First-principles data

With r2SCAN, we obtain for Al3Te5 [P-1] a heat of formation of -0.44 eV atom⁻¹.
With r2SCAN+rVV10, we obtain for Li3InSn2 [Cmcm] a heat of formation of -0.30 eV atom⁻¹.